Q: What does DFT-r2SCAN give for a single phosphorus impurity atom in hexagonal dipalladium silicide (remark: it replaces Si; with a chemical potential of -1.28 eV for the replaced atom)?
A: The heat of solution ΔH_sol from the pure element is -0.84 eV.

Q: What does DFT-r2SCAN give for a single silicon impurity atom in anti-CdI2-type dititanium monoxide (P-3m1, No. 164) (remark: it replaces Ti; with a chemical potential of -0.33 eV for the replaced atom)?
A: The heat of solution ΔH_sol from the pure element is 1.01 eV.

Task: estimate the r²SCAN+rVV10 result for a single barium impurity atom in In3Te4 (R-3m, No. 166) (remark: it replaces In; with a chemical potential of -0.52 eV for the replaced atom).
Answer: heat of solution ΔH_sol from the pure element -2.57 eV

Q: What does DFT-r2SCAN give for a dilute O solute on N's site in CaGaN (P4/nmm) (remark: with a chemical potential of -1.25 eV for the replaced atom)?
A: The heat of solution ΔH_sol from the pure element is -4.92 eV.

Q: What does DFT-r2SCAN give for a dilute Al solute in Mo2C (P-31m) (remark: it replaces Mo; with a chemical potential of -0.02 eV for the replaced atom)?
A: The heat of solution ΔH_sol from the pure element is 0.12 eV.

Q: What does DFT-r2SCAN give for a single niobium impurity atom in α-elemental tin (Fd-3m, No. 227) (remark: it replaces Sn)?
A: The heat of solution ΔH_sol from the pure element is 2.81 eV, the solution energy at the solubility limit is 3.15 eV, the misfit volume ΔV is -2.8 Å³ per solute atom and the solute magnetic moment is 1.3 Bohr magnetons.

Task: estimate the DFT-r2SCAN result for a dilute O solute on C's site in Ti5Al2C3 (R-3m) (remark: with a chemical potential of -1.88 eV for the replaced atom).
Answer: heat of solution ΔH_sol from the pure element -5.80 eV

Task: estimate the DFT-r2SCAN result for a single iron impurity atom in TiCoSi (Pnma, No. 62) (remark: it replaces Co; with a chemical potential of -0.7 eV for the replaced atom).
Answer: heat of solution ΔH_sol from the pure element -0.09 eV

Task: estimate the DFT-r2SCAN result for a dilute Pd solute in TiTaC2 (P4/mmm) (remark: it replaces C; with a chemical potential of -0.82 eV for the replaced atom).
Answer: heat of solution ΔH_sol from the pure element 2.69 eV

Task: estimate the DFT-r2SCAN result for a single tungsten impurity atom in ThSi2-type yttrium disilicide (I4_1/amd, No. 141) (remark: it replaces Si; with a chemical potential of 0.0 eV for the replaced atom).
Answer: heat of solution ΔH_sol from the pure element 1.22 eV

Task: estimate the DFT-r2SCAN result for a dilute Nb solute in ScNiSn (P-62m) (remark: it replaces Sc; with a chemical potential of -1.41 eV for the replaced atom).
Answer: heat of solution ΔH_sol from the pure element -0.04 eV

Q: What does DFT-r2SCAN give for a single yttrium impurity atom in theta-copper dialuminide (I4/mcm, No. 140) (remark: it replaces Al; with a chemical potential of 0.0 eV for the replaced atom)?
A: The heat of solution ΔH_sol from the pure element is -0.79 eV.

Task: estimate the DFT-r2SCAN result for a single silicon impurity atom in purple plague (gold dialuminide) (remark: it replaces Au; with a chemical potential of -1.45 eV for the replaced atom).
Answer: heat of solution ΔH_sol from the pure element -0.18 eV

Q: What does DFT-r2SCAN give for a single selenium impurity atom in molybdenum (remark: it replaces Mo)?
A: The heat of solution ΔH_sol from the pure element is 1.27 eV, the solution energy at the solubility limit is 2.39 eV, the misfit volume ΔV is -1.0 Å³ per solute atom and the maximum binding energy between the solute and a neighbouring vacancy is 0.71 eV.

Q: What does DFT-r2SCAN give for a single copper impurity atom in Zr3Ti2Ga3 (P6_3/mcm, No. 193) (remark: it replaces Ga; with a chemical potential of -1.44 eV for the replaced atom)?
A: The heat of solution ΔH_sol from the pure element is 0.20 eV.

Task: estimate the DFT-r2SCAN result for a single niobium impurity atom in filled beta-Mn-type Mo3Pd2N (remark: it replaces Mo; with a chemical potential of -0.08 eV for the replaced atom).
Answer: heat of solution ΔH_sol from the pure element -1.03 eV

Q: What does DFT-r2SCAN give for dilute boron incorporated on the silicon sublattice (B_Si) in tetragonal pentavanadium trisilicide (remark: with a chemical potential of -1.19 eV for the replaced atom)?
A: The heat of solution ΔH_sol from the pure element is -0.99 eV.

Q: What does DFT-r2SCAN give for a single vanadium impurity atom in Er2Ni2Al (Immm, No. 71) (remark: it replaces Al; with a chemical potential of -1.07 eV for the replaced atom)?
A: The heat of solution ΔH_sol from the pure element is 0.68 eV.

Task: estimate the r²SCAN+rVV10 result for a single aluminum impurity atom in hafnium tritelluride (P2_1/m, No. 11) (remark: it replaces Hf; with a chemical potential of -2.89 eV for the replaced atom).
Answer: heat of solution ΔH_sol from the pure element 0.06 eV

Task: estimate the DFT-r2SCAN result for a single tantalum impurity atom in ScV2Al20 (Fd-3m, No. 227) (remark: it replaces Al; with a chemical potential of 0.0 eV for the replaced atom).
Answer: heat of solution ΔH_sol from the pure element -1.35 eV

Q: What does DFT-r2SCAN give for a single silicon impurity atom in orthorhombic Ag3Sn (remark: it replaces Sn; with a chemical potential of 0.0 eV for the replaced atom)?
A: The heat of solution ΔH_sol from the pure element is 0.89 eV.

Task: estimate the DFT-r2SCAN result for a dilute Zn solute in Ba2Ir3O9 (I23) (remark: it replaces Ir; with a chemical potential of -0.7 eV for the replaced atom).
Answer: heat of solution ΔH_sol from the pure element -0.76 eV

Q: What does DFT-r2SCAN give for a single copper impurity atom in epsilon-dititanium nitride (remark: it replaces N; with a chemical potential of -4.37 eV for the replaced atom)?
A: The heat of solution ΔH_sol from the pure element is 2.76 eV.

Q: What does DFT-r2SCAN give for a dilute O solute on N's site in NbN (Fm-3m) (remark: with a chemical potential of -1.78 eV for the replaced atom)?
A: The heat of solution ΔH_sol from the pure element is -3.33 eV.

Task: estimate the DFT-r2SCAN result for a single silicon impurity atom in β-molybdenum diboride (remark: it replaces B; with a chemical potential of -0.3 eV for the replaced atom).
Answer: heat of solution ΔH_sol from the pure element 0.82 eV

Task: estimate the DFT-r2SCAN result for a dilute Ga solute in orthorhombic PtSi (Pnma) (remark: it replaces Si; with a chemical potential of -0.44 eV for the replaced atom).
Answer: heat of solution ΔH_sol from the pure element -0.96 eV

Q: What does DFT-r2SCAN give for dilute lanthanum incorporated on the manganese sublattice (LaMn) in manganese tetraboride (Pnnm, No. 58) (remark: with a chemical potential of -1.18 eV for the replaced atom)?
A: The heat of solution ΔH_sol from the pure element is 9.61 eV.

Task: estimate the DFT-r2SCAN result for a single rhodium impurity atom in V5Se4 (C2/m, No. 12) (remark: it replaces Se; with a chemical potential of -2.12 eV for the replaced atom).
Answer: heat of solution ΔH_sol from the pure element 0.97 eV

Task: estimate the r²SCAN+rVV10 result for a single manganese impurity atom in rocksalt stannous telluride (remark: it replaces Sn; with a chemical potential of -0.49 eV for the replaced atom).
Answer: heat of solution ΔH_sol from the pure element -0.73 eV

Task: estimate the DFT-r2SCAN result for a dilute Sb solute in orthorhombic MnCoSi (Pnma) (remark: it replaces Si; with a chemical potential of -0.52 eV for the replaced atom).
Answer: heat of solution ΔH_sol from the pure element 1.56 eV

Q: What does DFT-r2SCAN give for a single indium impurity atom in pentatungsten trisilicide (I4/mcm, No. 140) (remark: it replaces Si; with a chemical potential of -0.47 eV for the replaced atom)?
A: The heat of solution ΔH_sol from the pure element is 2.24 eV.

Task: estimate the DFT-r2SCAN result for dilute carbon incorporated on the selenium sublattice (CSe) in stannite-type Cu2HgSnSe4 (remark: with a chemical potential of -0.53 eV for the replaced atom).
Answer: heat of solution ΔH_sol from the pure element 3.61 eV